{"formula": "reaction 5 TiCpCl3(g) + 21 SiH3Cl(g) → Ti5Si3(s) + 5 CpH(g) + 18 SiH2Cl2(g) + 11 H2(g)", "xc": "r²SCAN+rVV10//rev-vdW-DF2", "remark": "this method missed its lab check, putting depositions too far uphill", "E_elec(products) − E_elec(reactants) [eV]": 5.42, "reaction free energy at 200 °C with each gas at 1 bar [eV]": 1.02, "reaction free energy at 300 °C with each gas at 1 bar [eV]": 0.14, "reaction free energy at 400 °C with each gas at 1 bar [eV]": -0.73}
{"formula": "the aqueous cleavage of the Ga-As bond of Ga(OH)2(H2O)-AsH2 (a cluster model of GaAs) by acetic acid", "case": "3 further explicit waters, etchant at 1 mol/L, a path on which the metal first binds the new group", "xc": "ωB97M-V/SMD//B3LYP-D4", "remark": "this method missed its lab check; in ωB97M-V/SMD it lies below a neighboring minimum, so is no barrier from that side; includes the metal's uptake of water; the metal may hold too few waters", "relative Gibbs energy of TS1 (Ga-O bond forming and H transfer, 25 °C, separated reactants taken as zero) [kJ mol⁻¹]": -8.1}
{"formula": "fluorinated rutile GeO2(110) slab (initially 5.6 terminal F nm⁻² and 5.6 μ-F nm⁻²) with 0.9 O nm⁻² exchanged for 2 F each", "case": "1.07 nm² supercell", "xc": "r²SCAN+rVV10", "remark": "a rebuilt layer, which a real surface needn't reach; sensitive to the slab's thickness", "E_VBM − E_vac for the upper half of the slab [eV]": -9.40, "conduction band minimum of the slab's upper half relative to vacuum [eV]": -6.71}
{"formula": "p(2×1)-O/W(110) (0.5 ML, threefold hollow)", "case": "Hf atom (in Cl3Hf; bonded to 3 Cl, and to 2 O and W of the surface) of the adsorbed product of the step HfCl4 → HfCl3* + Cl*, at a coverage of 0.88/nm²", "xc": "RPBE ΔSCF on r²SCAN+rVV10 geometries", "remark": "not checked against measurements; the product may have lower forms; less sure for a transition metal in a compound", "XPS chemical shift of Hf 4f7/2 vs. Hf bonded to 4 Cl in HfCl4(g) (adsorbate-free surface work function added) [eV]": -2.84}
{"formula": "beta-gallium(III) oxide", "case": "complex of a gallium vacancy defect and hydrogen at an interstitial site (Vac_Ga–H_i), at the Ga site with 4 O neighbors (average distance 1.84 Å), spin moment 1 μB in the +1 charge state and 2 μB in the 0 charge state, with the +1 charge state in a metastable structure", "xc": "HSE06 + one-dimensional multiphonon theory", "remark": "may be a broken-symmetry spin state; one charge is never the lowest (negative U); the spin is unsure; the host also self-traps holes; other routes probably dominate; such values missed their lab check badly, and real capture can be far faster", "hole capture cross section by direct multiphonon emission at 300 K for the defect in charge state 0 [cm²]": 6.6e-18, "hole capture cross section by direct multiphonon emission at 150 K for the defect in charge state 0 [cm²]": 9.8e-18, "hole capture cross section by direct multiphonon emission at 450 K for the defect in charge state 0 [cm²]": 5e-18, "hole capture coefficient Cp at 300 K by direct multiphonon capture, initial charge state 0 [cm³/s]": 4e-11, "thermal activation energy of σp near 300 K, hole capture by the defect in charge state 0 [eV]": -0.02}
{"formula": "amorphous indium gallium zinc oxide with an atomic ratio of In:Ga:Zn = 2:1:1", "case": "O atom (bonded to 1 In, 2 Ga and 1 Zn at 1.86 to 2.14 Å), defect-free, melt-quenched sample 8", "xc": "r²SCAN with semicore states", "remark": "such values missed their lab check; a learned potential made the glass", "NQCC C_Q for ¹⁷O [MHz]": 2.65}
{"formula": "amorphous Ga-Zn oxide (Ga:Zn = 1:2)", "case": "Zn atom (with a share of the trapped electrons; neighbours O at 1.99, 2.03 and 2.10 Å; nearest metal Zn at 2.64 Å; 2.45 Å from the defect) at interstitial H (charge -1; as a hydroxyl; nearest metals Zn at 2.4 Å, Zn at 2.6 Å, Zn at 2.6 Å, Zn at 2.6 Å and Zn at 2.7 Å)", "xc": "HSE06 on r²SCAN geometries", "remark": "such values missed their lab check; a learned potential made the glass; metals trap two of the electrons, and in HSE06 such forms are almost never as stable as charge +1; includes a lasting rearrangement of the glass", "⁶⁷Zn NMR quadrupolar coupling parameter C_Q [MHz]": 17.4, "electric field gradient asymmetry parameter": 0.10}
{"formula": "monoclinic hafnia", "case": "rhodium-on-hafnium substitution (Rh_Hf), charge -2, spin 1/2, about C1 symmetry, nucleus: O with 2 Hf at 1.99 to 2.09 Å and 1 Rh at 2.02 Å, 2.02 Å from the atom with the most spin", "xc": "HSE06 hybrid DFT", "¹⁷O Fermi contact term [MHz]": -3.67, "axial component of the ¹⁷O hyperfine tensor, (A∥ − A_iso)/2 [MHz]": -0.62, "oxygen-17 quadrupole coupling constant (QCC) [MHz]": -3.28, "asymmetry parameter η": 0.29, "Voronoi atomic spin population ρ [electrons]": -0.001, "p-projected spin magnetization within the atom's PAW sphere [electrons]": -0.001}
{"formula": "gaseous Cu(nacnac)(NCMe)", "case": "name: (acetonitrile)(N,N'-dimethyl-2,4-pentanediiminato)copper", "xc": "ωB97M-V//ωB97X-D3(BJ)", "N 2p character of the vertically ionized orbital [%]": 47, "C 2p character of the vertically ionized orbital [%]": 43, "H 1s character of the vertically ionized orbital [%]": 5, "hole-orbital RMS radius (vertical ionisation) [angstrom]": 2.0}
{"formula": "AlCl2 on Al/Cu-terminated η2-CuAl(001) (axis setting b < c < a)", "xc": "rev-vdW-DF2", "d_min(Al_ads-Al_surf) [angstrom]": 2.48, "nearest surface Cu distance from adsorbate Al [angstrom]": 2.61, "nearest surface Al distance from adsorbate Cl [angstrom]": 2.50, "Al-Cl bond length of the adsorbed species [angstrom]": 2.25}
{"formula": "boron nitride", "case": "lattice B atom given an initial recoil energy, hexagonal BN structure, bonded to 3 N, 192-atom cell at 0 K, at r2SCAN+rVV10's lattice, kicked about 3° off [0001], 88° from pointing at a bonded neighbour, on a line that passes 0.2 Å from the N atom 3.2 Å ahead", "xc": "r²SCAN molecular dynamics", "maximum PKA displacement at a recoil energy of 35.7 eV [angstrom]": 2.39, "maximum PKA displacement at a recoil energy of 39.1 eV [angstrom]": 2.43, "maximum PKA displacement at a recoil energy of 42.8 eV [angstrom]": 2.46}
{"formula": "β-Si3N4(0001) with 6.0 F and 6.0 NH per nm²", "case": "etch step (*N)2SiF2 + FNO(g) → (*N)SiF3 + *N(NO) (FNO breaking the Si-N back bond; once the site has reacted with 1 HF; the site also has a dative bond to *NH2), 1.50 nm² cell", "xc": "transition-state theory on HSE06-D3(BJ)//r²SCAN+rVV10", "remark": "r2SCAN+rVV10 missed its lab check on barriers; a lower path may exist", "decadic logarithm of the barrier-crossing frequency per vacant site in s⁻¹ from the gas at 1 Torr and 25 °C": -6.9, "decadic logarithm of the barrier-crossing frequency per vacant site in s⁻¹ from the gas at 1 Torr and 250 °C": -3.6, "decadic logarithm of the barrier-crossing frequency per vacant site in s⁻¹ from the gas at 1 Torr and 600 °C": -1.7, "log10 of the rate constant in s⁻¹ for passage from the adsorbed state through the TS at 25 °C": 0.2, "log10 of the rate constant in s⁻¹ for passage from the adsorbed state through the TS at 250 °C": 4.6}
{"formula": "Si2CN4", "sg": "Aea2", "case": "interstitial Ni, with the pure elements as reservoirs", "xc": "rev-vdW-DF2 with HSE06 band edges", "remark": "a lower state may be missing; not checked against measurements", "defect formation energy E^f for a mid-gap Fermi level [eV]": 2.20, "lowest-formation-energy charge state at midgap [e]": 0.00}
{"formula": "dissociation of SiH2Cl2* into SiHCl2* and H* on the Si-terminated NiSi2(111) surface precovered with 15.6 Si atoms/nm²", "case": "supercell area of 1.15 nm²", "xc": "harmonic transition-state theory on optB88-vdW//rev-vdW-DF2", "remark": "the same calculation in rev-vdW-DF2 missed its lab check on clean surfaces' barriers", "200 °C forward rate constant, log10(k/s⁻¹)": 4.7, "300 °C forward rate constant, log10(k/s⁻¹)": 6.1, "400 °C forward rate constant, log10(k/s⁻¹)": 7.0, "log10 of the reactive sticking coefficient at 300 °C": -6.5}
{"formula": "CHCHCHCHCHCH* → CHCHCHCCHCH* + H* on Rh(100)", "xc": "optB88-vdW//rev-vdW-DF2", "remark": "the same calculation in rev-vdW-DF2 missed its lab check", "activation energy from the adsorbed reactant [eV]": 0.61}
{"formula": "α-cristobalite SiO2(101) with 4.9 single silanols per nm²", "case": "band of the Si-O stretch of OH bonded to Si (mixed with the bend of OH bonded to Si; motion of the slab's own bonds; 5 modes per cell) at the reacting site before the step O-SiMe3* + HfCl4 → O-HfCl3* + SiMe3Cl (earlier: SiMe3(NMe2) binds at O-H and loses NMe2 as HNMe2), 1.6 nm² cell", "xc": "rev-vdW-DF2", "mean length of the bonds involved in the stretch [angstrom]": 1.644}
{"formula": "monoclinic zirconium dioxide", "case": "magnesium-on-zirconium substitution (Mg_Zr), charge 0, C1 symmetry, atom: the defect's O, with 1 O, 2 Zr and 1 Mg as neighbours", "xc": "r2SCAN meta-GGA", "Einstein wavenumber ν̃_E in the stiffest direction with the remaining atoms held fixed [cm^-1]": 640, "ν̃_E (intermediate-stiffness axis, all other atoms fixed) [cm^-1]": 512, "single-atom vibrational frequency in the softest direction with all other atoms frozen [cm^-1]": 285}
{"formula": "Hf interstitial in a-W39Si23N38", "case": "relaxed from the largest voids, site-averaged", "xc": "r2SCAN meta-GGA", "remark": "a learned potential made the glass", "Bader effective charge of Hf at its stable site, positive for electron loss [e]": 2.10, "VB(Hf), relaxed site [Å^3]": 12.0, "μ(Hf) at the equilibrium site [μ_B]": 0, "dNN of Hf at its relaxed site [angstrom]": 2.10}
{"formula": "the reaction TaBr5* → TaBr4* + Br* on Al-terminated Al3Ta(110) precovered with 17.2 H per nm²", "case": "1.4 nm² cell", "xc": "rev-vdW-DF2", "remark": "this method missed its lab check on clean surfaces' barriers; the saddle has no imaginary mode on a rigid slab; the surface itself rearranges; the layer rearranges into a higher form than its reference, and a lower one may exist; the search may have missed a lower arrangement of the layer; may include a further rebuilding of the surface; the saddle is mainly another motion than the bond's breaking; it binds differently on the clean surface", "coverage-induced shift of the transition-state energy from its clean-surface value, both relative to the gas phase [eV]": 1.07}
{"formula": "interstitial H near the interface of SiO2 on Ge(001)", "case": "0.4 Å into the amorphous SiO2 from interface 2, bonded to 1 O at charge +1, bonded to 1 O at charge -1", "xc": "HISS", "remark": "one site in one model; a metastable level in HSE06; includes a wider rearrangement of the stack; its rebonding leaves an atom further out short of a bond; the H stays a proton, with its electrons on the stack's own atoms; its depth differs with its charge; the same calculation in HSE06 missed its lab check", "defect level (0/-1) above EV of germanium [eV]": 0.38}
{"formula": "amorphous In-Ga oxide (In:Ga = 1:1)", "case": "In atom (neighbours O at 2.06, 2.08, 2.15, 2.24, 2.40 and 2.56 Å; nearest metal Ga at 3.06 Å; 5.25 Å from the defect) at an O vacancy holding one H (charge 0; as H on metal; the missing O was bonded to 3 In and 1 Ga; nearest metals Ga at 2.1 Å, In at 2.5 Å, In at 2.7 Å, In at 3.2 Å and In at 3.2 Å)", "xc": "HSE06 on r²SCAN geometries", "remark": "a learned potential made the glass; this form is never the stable one in HSE06", "site-projected s spin magnetisation (PAW sphere) [electrons]": 0.002, "p-projected spin density integrated over the atomic PAW sphere [electrons]": 0.002, "d contribution to the atomic spin moment inside the PAW sphere [electrons]": 0.001}
{"formula": "gaseous SnH3Cl", "case": "name: chlorotrihydridotin", "xc": "binary-encounter-Bethe (BEB) theory on G0W0 levels//ωB97X-D3(BJ)", "remark": "not checked against measurements", "electron ionization (EI) cross-section peak energy [eV]": 60}
{"formula": "cubic ScAl", "sg": "Pm-3m", "case": "free-standing [110] nanowire (d = 1.01 nm), 20 atoms/cell, cell formula Al10Sc10", "xc": "r2SCAN meta-GGA", "remark": "not checked against measurements; magnetic here, unlike the bulk, perhaps spuriously", "energy per atom relative to the bulk crystal at 0 K [eV atom⁻¹]": 0.748, "(E − E_bulk)/A at 0 K (A the nominal surface area) [J m-2]": 1.58}
{"formula": "alpha-Al2O3", "sg": "R-3c", "case": "Ga on Al's site next to La on Al's site, charge 0", "xc": "r2SCAN meta-GGA", "remark": "such values missed their lab check", "initial-state chemical shift of the oxygen 1s binding energy, referenced to the perfect lattice, for the atom with the higher value of 2 distinct kinds lying 3.9 Å from the centre of the defect [eV]": -0.03, "O 1s binding energy shift relative to defect-free bulk in the initial-state approximation (single atom 4.3 Å from the defect centre) [eV]": 0.32}
{"formula": "amorphous In-Zn mixed oxide with a molar In-to-Zn ratio of 2:1", "case": "O atom (neighbours Zn at 1.92 Å (which has 4 O), In at 2.05 Å (5 O), In at 2.07 Å (6 O); 3.07 Å from the defect) at interstitial H (charge -1; as H on metal; nearest metals In at 1.8 Å, In at 2.0 Å, Zn at 2.9 Å, Zn at 3.1 Å and In at 3.4 Å)", "xc": "LAK ΔSCF on r²SCAN geometries", "remark": "not checked against measurements; a learned potential made the glass; usually not the lowest form at this charge; without the cell's charged background, about 0.2 eV higher per unit of positive charge", "EB(O 1s) − ⟨EB(O 1s, defect-free film)⟩ [eV]": -0.56}
{"formula": "Ga DB (As_2O back-bonded) near Al2O3/GaAs(001) with Ga termination", "case": "0.5 Å into the GaAs from interface 2, the lower cation-terminated (001) face of GaAs against Al2O3, total charge 0, reaction: Ga• + H2 → Ga-H + H", "xc": "HISS", "remark": "one path at one site in one model; not checked against measurements", "reaction energy for infinitely separated reactants and products [eV]": 1.19}
{"formula": "the reaction SiH3N(CH3)2* → SiH2N(CH3)2* + H* on Si-terminated tetragonal WSi2(112) precovered with 4.8 CH3 per nm²", "case": "1.24 nm² cell", "xc": "RPBE//rev-vdW-DF2", "remark": "the surface itself rearranges; it binds differently on the clean surface", "coverage-induced shift of the transition-state energy from its clean-surface value, both relative to the gas phase [eV]": 2.39}
{"formula": "CH(O)CH2CH2CHCHCH2CH2CH ring adsorbed on Pt(111)", "xc": "rev-vdW-DF2", "adsorbate net charge from Bader charge analysis [e]": -0.22, "change in work function due to adsorption of one adsorbate per 1.29 nm² [eV]": -1.05, "highest harmonic wavenumber of the adsorbate [cm^-1]": 2966}
{"formula": "amorphous InGaZnO4", "case": "16 O atoms (those within 4 Å of the defect) at an O vacancy holding one H (charge -1; as H on metal; the missing O was bonded to 1 Ga and 3 Zn; nearest metals Zn at 1.6 Å, Zn at 1.8 Å, Ga at 1.9 Å, Zn at 2.0 Å and In at 3.4 Å)", "xc": "r2SCAN meta-GGA", "remark": "not checked against measurements; a learned potential made the glass; metals trap two of the electrons, and in HSE06 such forms are almost never as stable as charge +1; without the cell's charged background, about 0.2 eV higher per unit of positive charge", "mean initial-state ΔEB(O 1s) relative to the same atoms with no defect [eV]": -0.11}
{"formula": "cubic gallium(III) arsenide", "case": "complex of a nitrogen-on-arsenic substitution and an arsenic vacancy defect (N_As–Vac_As), charge +1, C1 symmetry, local vibrational mode: the 2nd highest of 3", "xc": "r2SCAN meta-GGA", "remark": "the cell may be too small", "harmonic ¹⁴N → ¹⁵N isotope shift for the defect N atom [cm^-1]": -13.8}
{"formula": "4H-SiC", "sg": "P63mc", "case": "Si on C's site next to interstitial F, on the hexagonal site of C, net spin 1 μB at charge 0 and 0 μB at charge -1", "xc": "DD-r²SCAN", "remark": "one charge is never the lowest (negative U); such barriers missed their lab check, and real ones can be far lower", "classical e⁻ capture barrier (CCD curve crossing, q_initial = 0) [eV]": 1.49, "Marcus barrier for electron capture in charge state 0 [eV]": 0.88, "Eb (Marcus), hole capture, q = -1 [eV]": 0.17}
{"formula": "polar orthorhombic (Pca21) Hf0.75Zr0.25O2 with Si on 3.12% of the cation sites", "case": "stress-free, one quasi-random Hf23Zr8SiO64 cell", "xc": "GGA-PBEsol", "remark": "not checked against measurements", "polycrystalline bulk modulus in the Hill approximation [GPa]": 201, "Hill-averaged shear modulus [GPa]": 100}